We ran GGA-PBEsol on the (10-10) surface of Al2Cu (P-3m1) (7.4 Å film) and found that its WF is 4.15 eV. We ran GGA-PBE on the boron antimonide(110) surface (F-43m, cubic) (5.6 Å film) and found that its WF is 5.09 eV. We ran GGA-PBEsol on the CoNiSe4(110) surface (P2/m, monoclinic) (8.7 Å film) and found that its WF is 4.87 eV. We ran PBE+D3(BJ) on a two-dimensional (2D) nanosheet of CuO2Sn (P4mm, tetragonal) (2 layers) (remark: doubtful: the k-mesh, or the interpolation on it, may be too coarse) and found that its WF is 5.00 eV. When the (11-20) surface of LiMoC2 (R-3m) (9.2 Å film) is calculated with DFT-LDA, the WF is 4.87 eV. When a (001) film of Hf2Au (about 12 Å thick) is calculated with r2SCAN meta-GGA, the WF is 4.15 eV. When the (001) surface of MoP4 (C2/c) (5.5 Å film) is calculated with DFT-LDA, the WF is 5.38 eV. We ran GGA-PBEsol on the Ru2Si(001) surface (Pnma, orthorhombic) (3.7 Å film) and found that its WF is 4.57 eV.